DFT results

A15 Mo<sub>3</sub>Sn, Au-on-Mo substitution (AuMo), 1 out of 24 by r2SCAN+D3(BJ)-ATM+SOC -> energy of substitution 1.83 eV
Fe<sub>3</sub>Pt<sub>2</sub>Pd (P4/mmm, tetragonal) by MS-PBEl -> net magnetic moment μ 1.70 Bohr magnetons per atom
CdZn2STe2 (C222), neutral Cd-on-Zn antisite, 24-atom cell, from the pure elements by r2SCAN+D3(BJ)-ATM -> defect formation energy -0.07 eV
PbGe2Br6 (R-3m), neutral Ge interstitial, 36-atom cell, from the pure elements by PET-OMAD-S (machine-learned potential) (remark: doubtful: it includes the strain energy of another functional's geometry) -> defect formation energy 2.12 eV
InAlPSb (R3m, rhombohedral), Mg-on-In substitution (MgIn) (next to 4 Sb), 1 out of 8 by HSE06 -> calculated HOMO-LUMO gap 0.000 eV
Ni<sub>2</sub>AuIn<sub>2</sub> (P3m1, trigonal), neutral Ni vacancy (VNi) (next to 4 Au, 4 In and 3 Ni), supercell size: 30 atoms by v2-sregTM -> electronic DOS in a window of about ±0.4 eV centered on the Fermi energy 0.577 states/eV per atom
Zr3Ti5PN7 (C2), far pair by r2SCAN -> d<sub>min</sub>(P–P) 5.348 angstrom
Mg<sub>2</sub>CdHgSe<sub>4</sub> (I-42m, tetragonal), Sb-on-Mg substitution (SbMg), 12.5% Sb doping by HSE06 -> calculated largest energy gap near the Fermi level 0.889 eV, calculated HOMO-LUMO gap 0.000 eV
Fe<sub>2</sub>CoNi<sub>3</sub>(010) surface (Cmmm, orthorhombic), film thickness 20.9 Å by r2SCAN+rVV10 -> net magnetic moment μ 1.65 Bohr magnetons per atom
NiAsS(100) surface (Pca2<sub>1</sub>, orthorhombic), film thickness 11.2 Å by MS1 -> work function φ 5.03 eV
TaMoS<sub>3</sub>Se (Pmc2<sub>1</sub>, orthorhombic) by MS0 (remark: doubtful: it includes the strain energy of another functional's geometry) -> E<sub>f</sub> -0.87 eV/atom
Pb2CdSe2Te (Immm) by PBEsol -> calculated energy gap 0.00 eV
TaNi<sub>3</sub> (R-3m, rhombohedral) by HISS -> calculated energy gap 0.00 eV
ZrNb<sub>2</sub>N(100) surface (P4/nmm, tetragonal), film thickness 4.9 Å by LDA (remark: doubtful: it includes the strain energy of another functional's geometry) -> surface energy σ 2.59 J/m2
TiRh<sub>2</sub>, slab cut parallel to the (010) plane, thickness: approx. 12 Å by HSE03 -> calculated energy gap 0.00 eV
Co<sub>2</sub>ZrGe<sub>2</sub>(100) surface (I4/mmm, tetragonal), film thickness 7.5 Å by HSE06 -> work function φ 4.35 eV
Pt2PdGe4 (R-3m), (11-20) surface, 7.9 Å film by AM05 (remark: doubtful: it includes the strain energy of another functional's geometry) -> surface energy σ 1.06 J/m2
Sr2ZnO2I2, S substituting for O in a sheet, 1 in 8 by r2SCAN+D4 -> E<sub>vac</sub> − E<sub>VBM</sub> 5.31 eV
Ag<sub>4</sub>ZnIn<sub>2</sub>(100) surface (C2/m, monoclinic), film thickness 11.9 Å by LDA -> work function φ 4.32 eV
B2 PdAl (Pm-3m, cubic), Pt-on-Al substitution (PtAl), 3.7% Pt doping by SOGGA -> electronic DOS in a window of about ±0.4 eV centered on the Fermi energy 0.334 states/eV per atom
OsGe (P2<sub>1</sub>3, cubic) by TPSS -> strong optical absorption onset E<sub>onset</sub> at 10 μm⁻¹ 0.840 eV, reflectance at 589 nm 51.72 %, refractive index at 589 nm 4.716, imaginary refractive index (589 nm) 2.530, refractive index at 193 nm 2.826, imaginary refractive index (193 nm) 3.039
Au<sub>13</sub>Ag<sub>3</sub> (Amm2, orthorhombic), Cu-on-Ag substitution (CuAg) (next to 2 Ag and 10 Au), 1 out of 6 by r2SCAN+SOC (remark: doubtful: it includes the strain energy of another functional's geometry) -> energy of substitution 0.22 eV
Ta<sub>2</sub>MoSi<sub>2</sub>C<sub>5</sub> (P3m1, trigonal) by PBEsol+DMFT -> largest screened d-shell local moment in the paramagnetic phase 0.230 Bohr magnetons, maximum short-time (τ = 0) d-shell moment 1.751 Bohr magnetons
BaZn(110) surface (Pm-3m, cubic), film thickness 5.6 Å by vdW-DF-cx -> electronic DOS in a window of about ±0.2 eV centered on the Fermi energy 0.905 states/eV per atom
BaIr<sub>2</sub>Ga<sub>9</sub> (P6/mmm, hexagonal), Pt-on-Ir substitution (PtIr), 1 out of 4 by r2SCAN -> energy of substitution 0.33 eV
V11Pt (Immm), (001) surface, 6.2 Å film by r2SCAN+SOC -> work function φ 4.78 eV
GaAl<sub>4</sub>BN<sub>6</sub> (P3, trigonal), neutral Ga vacancy (VGa), supercell size: 72 atoms by r2SCAN -> total magnetic moment per cell 3 Bohr magnetons, largest on-site spin moment 0.493 Bohr magnetons
Ti<sub>2</sub>S<sub>2</sub>SeTe (Pm, monoclinic) by r2SCAN+D3(BJ) -> volume 22.2 Å^3/atom
Sr<sub>3</sub>MgN (Pm-3m, cubic), O-on-N substitution (ON), 1 out of 8 by LDA -> electronic DOS in a window of about ±0.4 eV centered on the Fermi energy 0.802 states/eV per atom
La<sub>3</sub>RhAl<sub>3</sub>Sn<sub>2</sub>(10-10) surface (P-62m, hexagonal), film thickness 19.3 Å by optPBE-vdW -> work function φ 3.24 eV
LaZrTaN<sub>3</sub> (P2<sub>1</sub>/m, monoclinic), P-on-N substitution (PN) (4-fold site), 1 out of 12 by r2SCAN -> cell parameter a 5.887 angstrom, lattice parameter b 3.374 angstrom, lattice parameter c 8.667 angstrom, average distance from the impurity site to the 4 nearest atoms 2.469 angstrom, relative change in volume per atom 4.426 %
Mg<sub>2</sub>Pd<sub>2</sub>In<sub>3</sub>(100) surface (C2/m, monoclinic), film thickness 13.7 Å by vdW-DF-cx (remark: doubtful: it includes the strain energy of another functional's geometry) -> surface energy σ 1.12 J/m2